At the r2SCAN+rVV10 level, vacancy-compensated Ca-doped Pca2₁ ZrO₂, Ca on 3.12% of cation sites and vacancies on 1.56% of O sites (ε = +3% (biaxial), (001) film, Zr₃₁CaO₆₃ SQS supercell, uniform P reversal, oxygen moving across the cation planes via a Pbcm structure) (remark: not checked against measurements) shows a ferroelectric switching barrier of 143.4 meV per formula unit, a relative energy of the reversed state (initial state = 0, dopants not redistributed) of 0.0 meV per formula unit and a Ps = ΔP/2 along the c axis of 71.4 μC cm⁻². According to DFT (r2SCAN), polar orthorhombic (Pca21) HfO₂ with Sc on 3.12% of the cation sites and Nb on 3.12% of the cation sites (stress-free, single Hf₃₀ScNbO₆₄ special quasirandom structure, collective polarization reversal through the nonpolar tetragonal intermediate) (remark: not checked against measurements) has a ferroelectric switching barrier of 82.5 meV per formula unit, a relative energy of the reversed state (initial state = 0, dopants not redistributed) of -0.3 meV per formula unit and a Ps = ΔP/2 along the c axis of 52.2 μC cm⁻². At the r2SCAN+rVV10 level, vacancy-compensated Ca-doped Pca2₁ HfO₂, Ca on 3.12% of cation sites and vacancies on 1.56% of O sites (ε = +2% (biaxial), (001) film, Hf₃₁CaO₆₃ SQS supercell, uniform P reversal along the tetragonal-mediated path) (remark: not checked against measurements; the tetragonal structure is no minimum here, so the path may pass by others) shows a ferroelectric switching barrier of 62.6 meV per formula unit, a relative energy of the reversed state (initial state = 0, dopants not redistributed) of 12.9 meV per formula unit and a Ps = ΔP/2 along the c axis of 42.5 μC cm⁻². At the DFT (r2SCAN) level, wurtzite Al₀.₆₇Sc₀.₃₃N with 8.33% of the anions replaced by P (0 GPa, one Al₃₂Sc₁₆P₄N₄₄ quasirandom supercell, lowest of the unconstrained ferroelectric switching paths found, 48 formula units) (remark: not checked against measurements) shows a ferroelectric switching barrier of 54.7 meV per formula unit. At the r2SCAN+rVV10 level, polar orthorhombic (Pca21) HfO2 with Cd on 6.25% of the cation sites and compensating vacancies on 3.12% of the O sites (stress-free, one quasi-random Hf30Cd2O62 cell, uniform polarization reversal with the polar and spacer layers swapping roles) (remark: not checked against measurements) shows a ferroelectric switching barrier of 74.4 meV per formula unit, a relative energy of the reversed state (initial state = 0, dopants not redistributed) of 39.7 meV per formula unit and a Ps = ΔP/2 along the c axis of 49.0 μC cm⁻². At the DFT (r2SCAN) level, cation–anion codoped Pca2₁ ZrO₂ (Y on 6.25% of cation sites, F on 3.12% of anion sites) (0 GPa, one Zr₃₀Y₂O₆₂F₂ quasirandom supercell, lowest of the unconstrained ferroelectric switching paths found, 32 formula units) (remark: not checked against measurements; its saddle is one of uniform reversal) shows a ferroelectric switching barrier of 40.2 meV per formula unit. According to DFT (LDA), vacancy-compensated Pb-doped Pca2₁ Hf₀.₅Zr₀.₅O₂, Pb on 6.25% of cation sites and vacancies on 3.12% of O sites (fully relaxed at zero stress, one Hf₁₅Zr₁₅Pb₂O₆₂ special quasirandom structure, uniform switching path that exchanges the polar and spacer layers) (remark: not checked against measurements) has a ferroelectric switching barrier of 66.1 meV per formula unit, a relative energy of the reversed state (initial state = 0, dopants not redistributed) of 58.8 meV per formula unit and a Ps = ΔP/2 along the c axis of 47.5 μC cm⁻². At the DFT (LDA) level, Zn-Si co-doped wurtzite AlN with 8.33% Zn and 8.33% Si on the cation sites (0 GPa, one Al₄₀Zn₄Si₄N₄₈ quasirandom supercell, lowest of the unconstrained ferroelectric switching paths found, 48 formula units) (remark: not checked against measurements) shows a ferroelectric switching barrier of 90.5 meV per formula unit. According to r2SCAN+rVV10, Hf₀.₅Zr₀.₅O₂:Ge (Pca2₁, Ge on 18.8% of cation sites) (zero stress, single Hf₁₃Zr₁₃Ge₆O₆₄ SQS, homogeneous polarization switching via Pbcm, O ions crossing the cation planes) (remark: not checked against measurements; the polar phase is strongly distorted) has a ferroelectric switching barrier of 194.5 meV per formula unit, a relative energy of the reversed state (initial state = 0, dopants not redistributed) of -17.9 meV per formula unit and a Ps = ΔP/2 along the c axis of 96.3 μC cm⁻². At the r2SCAN+rVV10 level, vacancy-compensated Mg-doped Pca2₁ HfO₂, Mg on 3.12% of cation sites and vacancies on 1.56% of O sites (biaxially strained (-3%) (001) film, single Hf₃₁MgO₆₃ SQS, coherent polarization reversal by exchange of the polar and nonpolar spacer layers) (remark: not checked against measurements) shows a ferroelectric switching barrier of 88.8 meV per formula unit, a relative energy of the reversed state (initial state = 0, dopants not redistributed) of 28.2 meV per formula unit and a Ps = ΔP/2 along the c axis of 60.0 μC cm⁻². At the r2SCAN+rVV10 level, polar orthorhombic (Pca2_1) ZrO₂, Ca on 3.12% of cation sites, compensating O vacancies on 1.56% of O sites, uncompensated O vacancies on 1.56% of O sites (0 GPa, one Zr₃₁CaO₆₂ quasirandom supercell, lowest of the unconstrained ferroelectric switching paths found, 32 formula units) (remark: not checked against measurements; a path that begins at a vacancy wasn't tried) shows a ferroelectric switching barrier of 30.6 meV per formula unit. At the DFT (PBEsol) level, polar orthorhombic (Pca21) Hf0.5Zr0.5O2 with Ga on 6.25% of the cation sites and compensating vacancies on 1.56% of the O sites ((001) film at +2% biaxial strain, one quasi-random Hf15Zr15Ga2O63 cell, uniform polarization reversal through the tetragonal structure) (remark: not checked against measurements; the tetragonal structure is distorted) shows a ferroelectric switching barrier of 29.9 meV per formula unit, a relative energy of the reversed state (initial state = 0, dopants not redistributed) of 26.6 meV per formula unit and a Ps = ΔP/2 along the c axis of 38.0 μC cm⁻². According to DFT (r2SCAN), cation–anion codoped Pca2₁ ZrO₂ (Sc on 3.12% of cation sites, F on 1.56% of anion sites) (zero stress, single Zr₃₁ScO₆₃F SQS, homogeneous polarization switching via Pbcm, O ions crossing the cation planes) (remark: not checked against measurements) has a ferroelectric switching barrier of 138.6 meV per formula unit, a relative energy of the reversed state (initial state = 0, dopants not redistributed) of 0.0 meV per formula unit and a Ps = ΔP/2 along the c axis of 66.9 μC cm⁻². At the r2SCAN+rVV10 level, polar orthorhombic (Pca21) ZrO2 with Y on 6.25% of the cation sites and compensating vacancies on 1.56% of the O sites ((111) film at +1% biaxial strain, one quasi-random Zr30Y2O63 cell, uniform polarization reversal with oxygen crossing the cation planes, through Pbcm) (remark: not checked against measurements) shows a ferroelectric switching barrier of 141.2 meV per formula unit, a relative energy of the reversed state (initial state = 0, dopants not redistributed) of 0.0 meV per formula unit, a Ps = ΔP/2 along the c axis of 68.1 μC cm⁻² and a spontaneous polarization Ps perpendicular to the film plane of 39.1 μC cm⁻². At the DFT (LDA) level, beryllium-doped wurtzite ZnO (16.7% of cation sites) (0 GPa, one Zn₄₀Be₈O₄₈ quasirandom supercell, lowest of the unconstrained ferroelectric switching paths found, 48 formula units) (remark: not checked against measurements) shows a ferroelectric switching barrier of 58.2 meV per formula unit. According to r2SCAN+rVV10, lutetium-doped wurtzite GaN (41.7% of cation sites) (stress-free, single Ga₂₈Lu₂₀N₄₈ special quasirandom structure, collective polarization reversal through the hexagonal-BN-like intermediate) (remark: not checked against measurements) has a ferroelectric switching barrier of 177.1 meV per formula unit, a relative energy of the reversed state (initial state = 0, dopants not redistributed) of -4.6 meV per formula unit and a Ps = ΔP/2 along the c axis of 106.1 μC cm⁻².